Simulation summary

Calculations on Al₄As₃Sb (Pmm2) with DFT-LDA yield a calculated largest E_g near the Fermi energy of 0.747 eV and a calculated energy gap between occupied and unoccupied states of 0.747 eV.

Calculations on the (001) surface plane of Co₃Ni₂ (C2/m) (3.9 Å slab) with r2SCAN meta-GGA yield an electronic DOS in a window of about ±0.2 eV centered on the Fermi energy of 1.152 states/eV per atom, a spin polarization ratio near the Fermi energy of -77.33 % and a largest on-site spin moment of 1.940 Bohr magnetons.

Calculations on the (100) surface plane of SnSi₂ (I4̄m2) (slab thickness 6.2 Å, H-passivated) with SCAN (remark: doubtful: it includes the strain energy of another functional's geometry) yield an E_surf with the bulk solid and H₂ molecules as reference states of 0.200 J/m².

With SevenNet-l3i5 (machine-learned potential), we obtain for VTaO₄ (I4̄m2) an atomic volume of 12.8 Å^3/atom.

With PW91, we obtain for the (0001) surface plane of CaMg₂Bi₂ (P3̄m1) (22.8 Å slab) a valence band maximum below the vacuum level of 3.37 eV.

With rev-vdW-DF2, we obtain for a sheet of 6R-TaS2 (R3m) (1 layer) an electronic DOS in a window of about ±0.2 eV centered on the Fermi energy of 0.754 states/eV per atom.

With DFT (PBEsol), we obtain for the (100) surface plane of ferroelectric orthorhombic zirconium dioxide (10.5 Å slab) a valence band maximum below the vacuum level of 7.34 eV.

With MACE-MPA-0 (machine-learned potential), we obtain for Ca₃MgF₈ (Pm3̄m) an atomic volume of 13.2 Å^3/atom.

Calculations on the (112̄0) surface plane of GeSi₃ (P3m1) (slab thickness 7.7 Å, H-passivated) with HSE06@PBE yield an electron affinity χ of 2.92 eV.

With B3LYP, we obtain for 4H-ZnS (P63mc) a calculated largest E_g near the Fermi energy of 3.767 eV and a calculated energy gap between occupied and unoccupied states of 3.767 eV. Experimentally, ZnS (P63mc) has a band gap of 3.85 eV (4H).

With DFT (PBE), we obtain for Ba replacing Sr (Ba_Sr) in SrTl (P4/mmm) (+2.4% biaxial strain in the (001) plane, 1/16 doping) an electronic DOS in a window of about ±0.4 eV centered on the Fermi energy of 0.578 states/eV per atom.

With PET-OMat-S+D3(BJ) (machine-learned potential), we obtain for a neutral S vacancy (V_S) (site 4 of 4) in W₃MoS₈ (P6̄m2) (relative to the pure elements, supercell of 48 atoms) an E_f of 3.57 eV.

With DFT (PBEsol), we obtain for a neutral Ni-on-Si antisite (Ni_Si) (next to 2 Ir, 2 Ni and 6 Si) in Ir₂NiSi₆ (C2/m) (cell size N_atoms = 36) an electronic DOS in a window of about ±0.4 eV centered on the Fermi energy of 0.374 states/eV per atom.

With DFT-LDA, we obtain for the (110) surface plane of CoNiAl₂ (P4/mmm) (5.9 Å slab) a surface energy σ of 2.17 J/m².

Calculations on the (101̄0) surface plane of hcp cadmium metal (7.6 Å slab) with r2SCAN+rVV10 (remark: doubtful: it includes the strain energy of another functional's geometry) yield a surface energy σ of 0.62 J/m². Experiment gives Cd (phase not stated) a mean surface energy of 0.67 J/m² (573 K).

With PW91, we obtain for HfZr₂TiO₈ (I4̄2m) (remark: doubtful: it includes the strain energy of another functional's geometry) an E_mix (ref. Zr₃TiO₈ and Hf₃TiO₈, both I4̄2m) of 0.333 meV/atom.

Calculations on a free-standing 2D crystal of BN (boron nitride) (P6̄m2) (number of layers: 4) with HSE06 hybrid DFT (remark: doubtful) yield an electron affinity χ of 1.00 eV. As measured, BN (cubic, F-43m) has an electron affinity of -0.3 eV.

With DFT (PBEsol), we obtain for a (100) film of MgW (about 12 Å thick) an electron work function of 3.67 eV.

With SevenNet-l3i5 (machine-learned potential), we obtain for ZnCdIn4O8 (F-43m) a bulk modulus of 137 GPa.

Calculations on the (110) surface plane of zincblende iron mononitride (16.2 Å slab) with MACE-MPA-0 (machine-learned potential) yield a surface energy σ of 0.78 J/m².

With DFT (PBEsol), we obtain for a neutral Te-on-Bi antisite in a sheet of Bi2Sb2SeTe5 (20-atom cell, from the pure elements) an E_f of 1.09 eV.

With DFT (PBE), we obtain for a neutral Se vacancy (next to 3 Bi) in a sheet of Bi3SbSe3Te3 (20-atom cell) a calculated largest E_g near the Fermi energy of 0.444 eV and a calculated energy gap between occupied and unoccupied states of 0.444 eV.

Calculations on the (112̄0) surface plane of Ga₂NAs (R3m) (5.4 Å slab) with DFT (PBEsol) yield a valence band maximum below the vacuum level of 4.95 eV.

Calculations on the (0001) surface plane of low quartz (silicon dioxide) (5.5 Å slab) with DFT-LDA yield a calculated VBM–CBM gap of 3.38 eV. Experiment gives bulk SiO2 (quartz, P3121) a band gap of 9.0 eV (approximate).